Computed values

Task: estimate the MACE-MPA-0+D3(BJ) (machine-learned potential) result for Te5Se3O16 (Pm) (remark: doubtful: it relaxed to a cell whose proportions differ from the given one's by over 8%).
Answer: highest zone-centre vibration of the computed cell 851.6 cm⁻¹ and energy of mixing from SeO2 and TeO2 in the P42/mbc structure -6.728 meV/atom

Task: estimate the SevenNet-0 (machine-learned potential) result for L12 VPd$_{3}$.
Answer: highest zone-centre vibration of the computed cell 226.9 cm⁻¹

Q: What does SevenNet-0 (machine-learned potential) give for CaNbNO$_{2}$ (I4cm, no. 108) (cell parameters taken from SrNbNO$_{2}$)?
A: The highest zone-centre vibration of the computed cell is 892.4 cm⁻¹.

Task: estimate the GGA-PBEsol result for Li$_{3}$As (Fm$\bar{3}$m, no. 225).
Answer: highest zone-centre vibration of the computed cell 384.1 cm⁻¹

Task: estimate the HSE06 hybrid DFT result for Rb$_{2}$NaInICl$_{3}$ (Pm, no. 6).
Answer: highest zone-centre vibration of the computed cell 158.4 cm⁻¹

Task: estimate the HSE12 result for Rb$_{3}$ClBr$_{2}$ (Immm, no. 71).
Answer: highest zone-centre vibration of the computed cell 117.7 cm⁻¹

Task: estimate the rVV10 result for cubic GeTe (Fm-3m).
Answer: highest zone-centre vibration of the computed cell 77.37 cm⁻¹

Q: What does r2SCAN meta-GGA give for Ca$_{2}$ThS$_{4}$ (Cmmm, no. 65)?
A: The highest zone-centre vibration of the computed cell is 287.0 cm⁻¹.

Task: estimate the GGA-PBEsol result for HfSnO$_{4}$ (C2/c, no. 15).
Answer: highest zone-centre vibration of the computed cell 716.0 cm⁻¹

Task: estimate the PBEsol+D3(BJ)-ATM result for Al2Te5 (I4/m).
Answer: highest zone-centre vibration of the computed cell 341.3 cm⁻¹

Task: estimate the r2SCAN meta-GGA result for MgFe$_{2}$O$_{3}$ (C2/m, no. 12) (P = 1.5 GPa) (remark: not the ground state).
Answer: highest zone-centre vibration of the computed cell 540.5 cm⁻¹ and largest spin moment on one atom 3.489 μB

Q: What does rVV10 give for B1 SrO?
A: The highest zone-centre vibration of the computed cell is 312.6 cm⁻¹.

Q: What does PET-OMAD-S (machine-learned potential) give for Ba$_{4}$Cu$_{3}$Au (P$\bar{6}$m2, no. 187)?
A: The highest zone-centre vibration of the computed cell is 161.9 cm⁻¹ and the energy of mixing from BaCu and BaAu in the P63/mmc structure is -12.88 meV/atom.

Task: estimate the PET-OMat-S (machine-learned potential) result for TiIrAl$_{2}$ (Cmmm, no. 65).
Answer: highest zone-centre vibration of the computed cell 354.1 cm⁻¹

Q: What does MEAM (force field) give for L10 CoFe?
A: The highest zone-centre vibration of the computed cell is 277.8 cm⁻¹.

Q: What does SevenNet-l3i5+D3(BJ) (machine-learned potential) give for Cs2AgTlCl6 (Fm-3m)?
A: The highest zone-centre vibration of the computed cell is 239.2 cm⁻¹.

Q: What does PET-MAD-S 1.6 (machine-learned potential) give for RbK₃N₄F₂ (Cm)?
A: The highest zone-centre vibration of the computed cell is 1947 cm⁻¹ and the energy of mixing from K2N2F and Rb2N2F in the C2/m structure is 2.591 meV/atom.

Q: What does r2SCAN meta-GGA give for Cs2Ge2TeSeS4 (P1)?
A: The highest zone-centre vibration of the computed cell is 484.4 cm⁻¹ and the energy of mixing from CsGeTeS2 and CsGeSeS2 in the P1 structure is 2.886 meV/atom.

Task: estimate the PBEsol+D3(BJ) result for KLi$_{2}$As (Pmmn, no. 59).
Answer: highest zone-centre vibration of the computed cell 462.8 cm⁻¹

Task: estimate the r2SCAN meta-GGA result for RuGa$_{3}$ (P4$_{2}$/mnm, no. 136).
Answer: highest zone-centre vibration of the computed cell 315.2 cm⁻¹

Q: What does r2SCAN meta-GGA give for Sr$_{2}$Al$_{2}$Si$_{2}$P$_{3}$N$_{3}$ (P1, no. 1)?
A: The highest zone-centre vibration of the computed cell is 756.8 cm⁻¹ and the energy of mixing from SrAlSiN3 and SrAlSiP3 in the P21 structure is 91.89 meV/atom.

Q: What does r²SCAN+D3(BJ) give for Lu3ScC2Cl4 (Pm)?
A: The highest zone-centre vibration of the computed cell is 581.4 cm⁻¹ and the energy of mixing from Lu2CCl2 and Sc2CCl2 in the R-3m structure is 5.597 meV/atom.

Q: What does SevenNet-0 (machine-learned potential) give for RuNi$_{2}$Al$_{2}$Ge (I4/mmm, no. 139)?
A: The highest zone-centre vibration of the computed cell is 326.0 cm⁻¹.

Q: What does rVV10 give for TiZrS$_{3}$Se (Pm, no. 6)?
A: The highest zone-centre vibration of the computed cell is 325.3 cm⁻¹.

Q: What does r2SCAN meta-GGA give for CdInSbS (Cm, no. 8)?
A: The highest zone-centre vibration of the computed cell is 272.9 cm⁻¹.

Q: What does r2SCAN meta-GGA give for InVO$_{4}$ (I4$_{1}$/amd, no. 141)?
A: The highest zone-centre vibration of the computed cell is 927.3 cm⁻¹.

Task: estimate the r²SCAN+D3(BJ) result for Ni2CuAgC8N8 (Amm2).
Answer: highest zone-centre vibration of the computed cell 2309 cm⁻¹ and largest spin moment on one atom 0.714 μB

Q: What does r2SCAN meta-GGA give for Cu$_{5}$AuAs$_{2}$ (I4/mmm, no. 139)?
A: The highest zone-centre vibration of the computed cell is 335.1 cm⁻¹.

Task: estimate the HSE06 hybrid DFT result for K$_{2}$CrH$_{5}$ (P4/mmm, no. 123) (remark: not the ground state).
Answer: highest zone-centre vibration of the computed cell 1551 cm⁻¹ and largest spin moment on one atom 2.387 μB

Task: estimate the MACE-MPA-0 (machine-learned potential) result for ZrCuGaSn (P$\bar{1}$, no. 2).
Answer: highest zone-centre vibration of the computed cell 216.9 cm⁻¹

Q: What does DFT-LDA give for rock-salt CrN (Fm-3m) (remark: doubtful)?
A: The highest zone-centre vibration of the computed cell is 536.3 cm⁻¹.

Task: estimate the MACE-MPA-0+D3(BJ) (machine-learned potential) result for Hg2WO4 (C2/c).
Answer: highest zone-centre vibration of the computed cell 836.5 cm⁻¹